Calculated properties

With r²SCAN+rVV10, we obtain for hexagonal KNbTe₂ (P6̄m2, No. 187) a crystallographic density D_x of 5.77 g/cm³, a signed distance to the hull of all other phases (positive above) of 32 meV/atom and a cohesive energy of the solid of 3.97 eV atom⁻¹.

With r2SCAN, we obtain for Heusler Co₂FeGe (Fm3̄m, No. 225) a modulus of rigidity of 103 GPa and a Young's modulus of 265 GPa.